compound & symmetry & case & method & result & experimental value \\
\hline
galena (PbS) & Fm-3m & (110) surface, 4.3 Å film & HSE06 & theoretical smallest direct gap 2.608 eV & bulk PbS (rocksalt, Fm-3m): smallest direct gap = 0.41 eV (300 K, direct) \\
CoPd(100) surface & C2/m & 17.4 Å slab & PBE & mean distance to the nearest neighbour 2.515 Å; distance between the film's outermost nuclei 15.36 Å; shortest distance between two atoms 2.404 Å & - \\